DFT results

According to r2SCAN+rVV10, SiPh(OMe)3 adsorbed on hydroxylated monoclinic HfO2(-111), with 2.3 terminal OH and 2.3 bridging OH per nm² (intact molecule, surface coverage 0.76 nm^-2) has a Bader charge on the adsorbate (net, positive for electron loss) of 0.09 e and a vacuum level shift ΔE_vac due to adsorption of -0.24 eV. According to r2SCAN+rVV10, BF3 on α-quartz SiO2(0001) with 9.7 geminal silanols per nm² (intact molecule, surface coverage 0.70 nm^-2) has a Bader charge on the adsorbate (net, positive for electron loss) of -0.06 e and a vacuum level shift ΔE_vac due to adsorption of 0.54 eV. At the rev-vdW-DF2 level, cyclo-CH(SiH)CHCHCHCH adsorbed on the Ni/Si-terminated NiSi(111) surface shows a Bader charge on the adsorbate (net) of -1.65 e, a work function change upon adsorption at one adsorbate per 1.16 nm² of -0.51 eV and a maximum harmonic vibrational wavenumber of the adsorbate of 3002 cm-1. At the rev-vdW-DF2 level, BH3 on F/Ir(111) at an F precoverage of 7.8 atoms/nm² (lateral cell area: 1.03 nm²) shows a Bader charge on the adsorbate (net) of 0.17 e, an adsorbate-induced work function change of -0.33 eV and a maximum harmonic vibrational wavenumber of the adsorbate of 1818 cm-1.